First-principles data

Q: What does PBE+D3(BJ) give for tetragonal copper antimony ditelluride (CuSbTe₂) in P4̄m2, No. 115 (remark: doubtful)?
A: The average v_F is 6.115 10⁵ m/s.

Q: What does TPSS give for Heusler FeCo2In in Fm-3m?
A: The average v_F is 5.895 10⁵ m/s and the maximum site-projected spin moment is 2.798 μ_B.

Task: estimate the DFT-PBE result for orthorhombic barium monosilicide (BaSi) in Cmcm, No. 63 (remark: doubtful).
Answer: average v_F 2.880 10⁵ m/s

Task: estimate the DFT-PBEsol result for orthorhombic Ti₂SeS in Imm2, No. 44 ((100) biaxial strain, ε = -0.75%).
Answer: average v_F 2.224 10⁵ m/s

Q: What does DFT (LDA) give for trigonal Al₂Ga in P3̄m1, No. 164 ((0001) biaxial strain, ε = -2.4%) (remark: doubtful)?
A: The average v_F is 13.06 10⁵ m/s.

Q: What does DFT-PBEsol give for L12 Co₃Ti in Pm3̄m, No. 221 (remark: doubtful)?
A: The average v_F is 2.421 10⁵ m/s.

Task: estimate the LAK result for hexagonal CuNi in P6̄m2, No. 187.
Answer: average v_F 3.785 10⁵ m/s

Task: estimate the DFT (LDA) result for cubic MnV in Pm3̄m, No. 221.
Answer: average v_F 5.462 10⁵ m/s, polycrystalline shear modulus in the Voigt-Reuss-Hill approximation 130.3 GPa, Hill-averaged Young's modulus 338.8 GPa, elastic tensor component C11 558.8 GPa, elastic tensor component C12 143.7 GPa and elastic tensor component C44 94.55 GPa

Q: What does DFT (LDA) give for beta1-trinickel silicide?
A: The average v_F is 1.726 10⁵ m/s.

Q: What does DFT-PBE give for PtAg in P63/mmc?
A: The average v_F is 8.590 10⁵ m/s.

Task: estimate the PW91 result for hexagonal hafnium(III) nitride (HfN) in P6₃/mmc, No. 194 (remark: doubtful).
Answer: average v_F 4.808 10⁵ m/s

Q: What does DFT-PBEsol give for tetragonal Ni₂NH in P4̄m2, No. 115 (at 8 GPa)?
A: The average v_F is 1.823 10⁵ m/s.

Q: What does PBEsol+SOC give for hexagonal TiHfN₂ in P6̄m2, No. 187 (remark: doubtful)?
A: The average v_F is 4.109 10⁵ m/s.

Q: What does DFT-PBEsol give for orthorhombic MoWN₂ in Pmm2, No. 25 (uniaxially strained by -2% along [100])?
A: The average v_F is 5.555 10⁵ m/s.

Task: estimate the DFT-PBEsol result for L12 Cu₃Pd in Pm3̄m, No. 221 (at the lattice parameters of AuCu₃) (remark: doubtful).
Answer: average v_F 6.205 10⁵ m/s

Q: What does PBEsol+SOC give for trigonal InAu₃ in P3̄m1, No. 164 (remark: doubtful)?
A: The average v_F is 7.891 10⁵ m/s.

Task: estimate the WC result for tetragonal TlAg₂Li in I4/mmm, No. 139 (remark: doubtful).
Answer: average v_F 10.65 10⁵ m/s

Task: estimate the DFT-PBE result for orthorhombic NbScH₂ in Pmmm, No. 47 (uniaxially strained by +0.8% along [100]) (remark: doubtful).
Answer: average v_F 3.149 10⁵ m/s

Task: estimate the DFT-PBE result for hexagonal Au₂PtAg in P6̄m2, No. 187 (remark: doubtful).
Answer: average v_F 8.866 10⁵ m/s

Task: estimate the RPBE+D3 result for tetragonal Ce₂TeS in P4/mmm, No. 123 ((100) biaxial strain, ε = +1%).
Answer: average v_F 0.967 10⁵ m/s and maximum site-projected spin moment 0.779 μ_B

Task: estimate the optB88-vdW result for TaWCN in P3m1 (remark: doubtful).
Answer: average v_F 4.275 10⁵ m/s

Q: What does PBE+SOC give for rhombohedral MgGePBi in R3m, No. 160 (uniaxially strained by +1.6% along [11̄00])?
A: The average v_F is 6.625 10⁵ m/s.

Task: estimate the SCAN result for NbVP2 in Imm2.
Answer: average v_F 2.618 10⁵ m/s

Q: What does DFT-PBEsol give for FeSi in Pm-3m?
A: The average v_F is 1.956 10⁵ m/s and the structural energy difference relative to the P213 form is 7.69 meV/atom.